Computed values

Zr2Hf3Ir in R-3m, no. 166 / PBEsol / lowest optical phonon at the zone centre (negative if imaginary): 49.08 cm⁻¹
Be2Sn2BiSb3 in C2, no. 5 / r²SCAN / mean distance from the Sn site to its 4 nearest neighbours: 2.852 Å